harmonic transition-state theory on RPBE//rev-vdW-DF2 run on H loss from SiH2I2* to give SiHI2* and H* on the Si-terminated (10-12) facet of TaSi2 already carrying 7.9 Br adatoms per nm², 1.53 nm² cell (remark: the surface itself rearranges; an adsorbed state may be short-lived; it may split as it lands; the layer has a lower arrangement that the search missed; the layer rearranges into a higher form than its reference, and a lower one may exist; may include a further rebuilding of the surface; the barrier may be far too high, as the top wasn't joined to the reactant; no saddle, as the path falls straight to the products; the reactant is unbound in this method, so this means little) finished: log10 of the forward rate constant in s⁻¹ (200 °C) = -23.6, log10 of the forward rate constant in s⁻¹ (300 °C) = -17.3, log10 of the forward rate constant in s⁻¹ (400 °C) = -12.9
binary-encounter-Bethe (BEB) theory on G0W0 levels//ωB97X-D3(BJ) run on gaseous Ta(tBu)F4, name: (tert-butyl)tetrafluorotantalum (remark: not checked against measurements) finished: total electron-impact ionization cross section at 100 eV = 19.4 Å², total electron-impact ionization cross section at 200 eV = 16.5 Å², total electron-impact ionization cross section at 500 eV = 10.3 Å², total electron-impact ionization cross section at 1000 eV = 6.40 Å²
r2SCAN run on amorphous oxide with a metal composition of In:Ga:Zn = 2:1:3, O atom (neighbours Zn at 1.99 Å (which has 4 O), Zn at 2.04 Å (4 O), Zn at 2.06 Å (4 O), In at 2.21 Å (5 O); 3.72 Å from the defect) at interstitial H (charge -1; as H on metal; nearest metals Zn at 1.7 Å, Zn at 1.7 Å, Zn at 2.5 Å, Zn at 2.7 Å and In at 3.0 Å) (remark: such values missed their lab check; a learned potential made the glass; usually not the lowest form at this charge; includes a lasting rearrangement of the glass) finished: quadrupole coupling C_Q of ¹⁷O = -0.91 MHz, field-gradient asymmetry η = 0.56
PBEsol on HSE06+D3(BJ) geometries run on amorphous Al2O3 on monolayer MoS2, O dangling bond (backed by two Al) (charge -1; 1.6 Å into the amorphous Al2O3 from the interface; nearest its centre are O at 0.0 Å, Al at 1.7 Å and Al at 1.7 Å) in a stack (remark: atoms' shifts narrowly missed their lab check; one small model of the interface) finished: initial-state O 1s binding-energy shift caused by the defect (one atom 0.0 Å from the defect's centre) = -3.33 eV, initial-state Al 2p binding-energy shift caused by the defect (mean over 2 atoms 1.7 Å from the defect's centre) = -1.29 eV, initial-state O 1s binding-energy shift caused by the defect (one atom 2.7 Å from the defect's centre) = -0.87 eV, initial-state O 1s binding-energy shift caused by the defect (one atom 2.8 Å from the defect's centre) = -0.63 eV, initial-state O 1s binding-energy shift caused by the defect (one atom 2.9 Å from the defect's centre) = -0.55 eV, initial-state O 1s binding-energy shift caused by the defect (one atom 3.0 Å from the defect's centre) = -0.54 eV
r2SCAN with a full core hole run on amorphous In-Ga-Zn oxide (In:Ga:Zn = 1:3:2), O atom (neighbours Zn at 1.91 Å (which has 4 O), Zn at 1.93 Å (4 O), Zn at 2.01 Å (4 O), Ga at 2.23 Å (5 O)), defect-free, quenched sample 5, 1 eV broadening, energy scale calibrated to ZnO's measured peak (remark: not checked against measurements; a learned potential made the glass) finished: peak cross-section of the O K-edge absorption (1st of 2 peaks) = 1.31 Mb, peak cross-section of the O K-edge absorption (2nd of 2 peaks) = 0.76 Mb
ωB97X-D3(BJ) run on gas-phase protonolysis TS for TaBr5 + CH3SH → Ta(CH3S)Br4 + HBr, singlet path finished: H-Br distance (forming bond) = 1.51 Å, H-Br Mayer bond order (forming bond) = 0.73
binary-encounter-Bethe (BEB) theory on G0W0 levels//ωB97X-D3(BJ) run on gaseous SnH3Br, name: bromotrihydridotin (remark: this method missed its lab check) finished: peak total electron-impact ionization cross section = 9.78 Å²
r2SCAN run on chromium at the Mo(110)//bcc Ta(110) coincidence interphase boundary, one solute atom per 0.63 nm², matched at 9:8 surface cells, rotated by 19.5°, Ta strained by 1.1% and 1.1% (remark: this method missed its lab check; an idealized interface, with no sites tried inside the Ta; an atom of the conductor has entered the other material) finished: Rice-Wang change in the work of separation per solute atom (negative if embrittling) (solute on the Ta fracture surface) = -0.96 eV, change in the work of separation per area (solute on the Ta fracture surface) = -0.24 J/m²
PBEsol ΔSCF on r2SCAN+rVV10 geometries run on fluorinated m-HfO2(-111) slab with 18.3 F atoms per nm² of surface, surface F atom (bonded to Hf, and to Al of the adsorbate; 0.1 Å above the adsorbate-free surface's top heavy atom) beside intact adsorbed AlMe3, coverage 0.76 per nm² (remark: its lab check passed, but had no case like this; the surface is metastable, as it has a lower form; partly dissociated, with a bond stretched by over 18%; at best metastable, as a reacted form is lower; a bond of the surface opens) finished: core-level F 1s binding energy (from the vacuum level of the adsorbate-free surface, calibrated to one measured line) = 692.95 eV
rev-vdW-DF2 with HSE06 band edges run on BiSbTe3 in P2/m, Ru on Sb's site, an ordered alloy, with the pure elements as reservoirs (remark: an unsure finite-size correction; not checked against measurements) finished: formation energy with Fermi level in mid gap = 0.97 eV, most stable charge with Fermi level in mid gap = -1 e
DD-PBE0 on HSE06 geometries run on 4H-SiC in P6_3mc, Ti-Si pair (Ti_Si–Si_C), 4H polytype, charge -1, spin 1/2, on the quasi-cubic site of C and the quasi-cubic site of Si, about Cs symmetry finished: net spin on all the C atoms = 0.18 electrons, net spin on all the Si atoms = 0.23 electrons, net spin on all the Ti atoms = 0.59 electrons
rev-vdW-DF2 run on amorphous InGaZnO4 with 6.9 OH per nm², band of the antisymmetric Ga-C stretch of CH3 bonded to Ga (one mode per cell) at the reacting site before the step O-GaMe2* + H2O → O-GaMe(OH)* + CH4 (earlier: GaMe3 binds at O-H and loses Me as CH4), 1.2 nm² cell (remark: such values missed their lab check in r2SCAN+rVV10; one small patch, and a learned potential made the glass) finished: harmonic wavenumber = 579 cm-1
r2SCAN run on amorphous In-Zn oxide (In:Zn = 5:1), In atom (bonded to 5 O; 3.40 Å from the defect) at an O vacancy (charge 0; the missing O was bonded to 2 In and 1 Zn; nearest metals In at 1.2 Å, In at 2.1 Å, Zn at 2.2 Å, Zn at 3.1 Å and In at 3.4 Å) (remark: not checked against measurements; a learned potential made the glass; with the core hole its sign may differ) finished: initial-state In 1s binding-energy shift (relative to its element's mean in the defect-free film) = 0.37 eV, initial-state In 1s binding-energy shift (relative to the same atom without the defect) = -0.04 eV
r2SCAN run on Mg diffusion along the Σ5 (310)[001] symmetric tilt grain boundary in bcc Mo (remark: this method missed its lab check) finished: migration barrier of the pair of substitutional Mg and a vacancy on Mo sites (along [001]) = 2.18 eV, migration barrier of the pair of substitutional Mg and a vacancy on Mo sites (along [1-30]) = 2.28 eV
rev-vdW-DF2 + harmonic transition-state theory run on inward diffusion of N at the Ni/Si-terminated NiSi(010) surface, axes b < a < c, 1.7 N atoms/nm², from its most stable site on the surface to that up to 2.15 Å deep (remark: not checked against measurements; a whole plane shifted sideways, so it may depend on the slab's size) finished: log10 of the rate constant in s⁻¹ (200 °C) = -10.5, log10 of the rate constant in s⁻¹ (300 °C) = -6.4, log10 of the rate constant in s⁻¹ (400 °C) = -3.5
HSE06 ΔSCF on r2SCAN+rVV10 geometries run on hydroxylated β-Ga2O3(010) surface with 5.8 terminal and 5.8 bridging OH groups per nm², O atom (in C2F3O2; bonded to C, and to Ga of the surface; one of 2 alike) of the adsorbed product of the step OH* + CF3COOH → O2CCF3* + H2O, coverage 0.73 per nm² (remark: its lab check passed, but had no case like this; the product may have lower forms) finished: core-level O 1s binding energy (from the vacuum level of the adsorbate-free surface, calibrated to one measured line) = 537.54 eV, core-level O 1s binding-energy shift (relative to the substrate's own line) = 1.78 eV
PBEsol run on rock-salt MgO with 4 Al for Mg and 2 Mg vacancies in 16 formula units, lowest arrangement found, stress-free, space group C2/m (remark: not checked against measurements) finished: lowest zone-center optical phonon (30-atom cell, no LO-TO splitting) = 137 cm-1, highest zone-center optical phonon (30-atom cell, no LO-TO splitting) = 712 cm-1
r2SCAN+rVV10 run on CoCl2(10-14), ligand transfer Cl* + H(Me2amd) → Me2amd* + HCl (Me2amd = N,N'-dimethylacetamidinate), which hands Me2amd to a top Co atom (originally bonded to 5 Cl), 1.49 nm² cell (remark: the saddle may be that of another motion) finished: Bader charge of the reacting Co atom at the transition state = 1.21 e, Bader charge of the reacting Cl atom at the transition state = -0.30 e, Bader charge of the reacting H atom at the transition state = 0.35 e
r2SCAN run on InP in F-43m, Al_In at the In core of the 30° Shockley partial dislocation, Burgers vector 1/6⟨112⟩, line along ⟨110⟩, glide plane (111), core structure: glide set, with its core atoms paired along the line, one defect per 16.7 Å of line (remark: this method missed its lab check in Si) finished: binding energy to the dislocation (positive if they attract, Fermi level 0.56 eV above the valence band) = 0.16 eV, binding energy to the dislocation (positive if they attract, Fermi level 1.01 eV above the valence band) = 0.13 eV
r2SCAN+rVV10 run on Br-doped HfS2 (P3̅m1), 2.08% Br_S, 6.2×10²⁰ cm⁻³, bulk layered crystal, periodic array of neutral dopants, at the undoped r2SCAN+rVV10 lattice (remark: not checked against measurements) finished: mean linear lattice strain if the cell were freed = 0.100 %, lattice strain along c if the cell were freed = 0.392 %, lattice strain perpendicular to c if the cell were freed = -0.046 %, linear lattice strain per dopant density = 1.61 Å³, calculated change in the band gap from the dopants' lattice strain alone = 0.015 eV
PBEsol ΔSCF on r2SCAN+rVV10 geometries run on bare β-Si3N4(0001), Si atom (bonded to 3 Cl and Si, and to N of the surface; one of 2 alike) of intact adsorbed Si2Cl6, coverage 0.67 per nm² (remark: not checked against measurements; the surface is metastable, as it has a lower form; partly dissociated, with a bond stretched by over 18%; at best metastable, as a reacted form is lower) finished: core-level Si 2p3/2 binding-energy shift (relative to Si bonded to 3 Cl and Si in gaseous Si2Cl6) = -1.44 eV
r2SCAN on HSE06 geometries run on θ-Al2O3, Si-Ga pair (Si_Al–Ga_Al), charge 0, spin 1/2, on the Al site with 4 O at a mean 1.77 Å and the Al site with 4 O at a mean 1.77 Å, about C1 symmetry, nucleus: O with 1 Si at 1.72 Å and 3 Al at 1.99 to 2.13 Å, 1.72 Å from the atom with the most spin (remark: this charge is never the stable one) finished: quadrupole coupling eQVzz/h of ¹⁷O = -3.33 MHz, net spin on the atom (in its Voronoi cell) = 0.060 electrons
B2GP-PLYP-D3(BJ)//ωB97X-D3(BJ) run on gaseous Hf(GeH3)(NMe2)3, name: tris(dimethylamido)(germyl)hafnium (remark: not checked against measurements; the ion is at best metastable; a dipole-bound anion wouldn't show in this basis) finished: adiabatic electron affinity = -0.30 eV
r2SCAN + transition-state theory run on H interstitial in amorphous In-Sn-Zn-O (In:Sn:Zn = 3:1:2), 145-atom sample no. 6 (remark: a learned potential made the glass; the activation energy is too high, to judge by measurements on In-Ga-Zn oxides) finished: log10 of the defect's diffusivity in cm²/s (charge +1, at 100 °C) = -16.5, log10 of the defect's diffusivity in cm²/s (charge +1, at 200 °C) = -13.3, log10 of the defect's diffusivity in cm²/s (charge +1, at 300 °C) = -11.2, log10 of the defect's diffusivity in cm²/s (charge +1, at 400 °C) = -9.8
PBE0-D3(BJ)/SMD//B3LYP-D4 run on aqueous oxidation of the Ge-Ge bond of GeH3-GeH3 (a cluster model of germanium) by peracetic acid with HF, 3 further explicit waters, etchant at 1 mol/L, its parts already together, one-step oxidation (remark: this method missed its lab check) finished: Gibbs energy of the reactant complex relative to the separated reactants (25 °C) = 25.3 kJ/mol, Gibbs energy of the transition state relative to the separated reactants (2 Ge-O bonds form, Ge-Ge breaks, O-O breaks and H transfer, 25 °C) = 134.7 kJ/mol, Gibbs energy of the product complex relative to the separated reactants (25 °C) = -331.9 kJ/mol
r2SCAN+rVV10 run on SiMe3Cl adsorbed on AlN(0001), with OH on three in four of the top Al atoms and H2O on the rest, coverage 1.00 per nm², intact (remark: not checked against measurements; the slab has an unscreened polarization field; the surface is metastable, as it has a lower form) finished: adsorption energy (negative if bound) = -0.46 eV
r2SCAN on rescaled RPBE geometries run on Co in Fm-3m, S interstitial, ferromagnetic, under 1 bar of S2, if no compound forms (remark: not checked against measurements; this functional tends to overestimate metals' moments) finished: log10 of the solubility in S atoms per host atom (100 °C) = -38.1, log10 of the solubility in S atoms per host atom (400 °C) = -23.5, log10 of the solubility in S atoms per host atom (800 °C) = -16.6
r2SCAN+rVV10 run on clean GaAs(001)-β2(2×4), reaction AsH2C(CH3)3(g) → AsHC(CH3)3* + H* (dissociative adsorption) at the two atoms of one dimer (bare As and bare As), the dimer is a top one, 2.55 nm² cell (remark: the adsorbed state is at another site) finished: zero-point correction to the activation barrier (from the adsorbed state) = -0.08 eV, zero-point correction to the adsorption energy before reaction = 0.01 eV
r2SCAN+rVV10 run on perovskite BaTiO3 with 1 Ba replaced by Na and 1 Ti by Ta in a supercell of 8 formula units, one quasi-random cell, stress-free, space group Cm, pseudocubic axes a ≤ b ≤ c (remark: not checked against measurements) finished: lattice constant a = 3.998 Å, lattice constant b = 3.998 Å, lattice constant c = 4.000 Å, volume per formula unit = 63.95 Å³, mean bond angle at the anions that join octahedra = 172.9 degrees, largest deviation of a cell angle from 90° = 0.2 degrees
HSE06 run on monoclinic ZrO2 in P2_1/c, O-Si pair (O_i–Si_Zr), charge +1, spin 1/2, about C1 symmetry, nucleus: O with 4 Zr at 2.13 to 2.27 Å, 3.62 Å from the atom with the most spin finished: net p spin on the atom (in its PAW sphere) = 0.014 electrons
rev-vdW-DF2//r2SCAN+rVV10 run on β-ZrF4(100) bearing one additional ZrF4 unit, reaction ZrI3* + F* + SiI4(g) → ZrI4* + SiFI3(g) at the added Zr atom (originally bonded to 6 F), 1.54 nm² cell (remark: not checked against measurements) finished: reaction energy of the ligand's uptake = 0.28 eV
r2SCAN+rVV10 run on Ge(100)-(2×1) slab fully H-capped at the dimers, one H per dimer atom, etch step H(g) → H (on its neighbour Ge), with the surface's Ge-Ge parted (the first reaction of H• near the Ge-Ge back bond of (*Ge)2(*GeH)GeH), 1.28 nm² cell finished: length of the new Ge-H bond in the product = 1.56 Å